We ran HSE06 on r2SCAN geometries on an O atom (neighbours Zn at 1.98 Å (which has 4 O), Zn at 2.00 Å (5 O), In at 2.07 Å (5 O), In at 2.29 Å (4 O); 2.69 Å from the defect) at interstitial H (charge -1; as H on metal; nearest metals In at 1.8 Å, In at 2.9 Å, Zn at 3.3 Å, In at 3.4 Å and Zn at 3.5 Å) in InGaZnO4 (amorphous, low density, 5.24 g/cm³) (remark: such values missed their lab check; a learned potential made the glass; usually not the lowest form at this charge; the sign means little, as η is near 1) and found that its oxygen-17 quadrupolar coupling C_Q is 2.88 MHz and its asymmetry parameter η of the electric field gradient tensor is 0.98.